Simulation summary

Compound	Space group	Functional	Remark	top zone-centre optical mode [cm⁻¹]
Ba₂CN₂BrI	Cm, No. 8	DFT (r2SCAN)	without LO-TO splitting	2000
YRu₂SiP	I4mm, No. 107	hybrid DFT (HSE06)	without LO-TO splitting	432